Simulation summary

At the r2SCAN+rVV10 level, atomic N adsorbed on fluorinated MgO(111), with 13.1 bridging F per nm² (adsorbate density 1.09 nm^-2) shows a minimum nonbonded N(ads)···Mg(surf) distance of 3.57 Å.